Simulation summary

V2MoFe (space group Fm-3m), on the lattice of V2CrFe; SevenNet-0 (machine-learned potential) (remark: without LO-TO splitting); top optical phonon 255 cm-1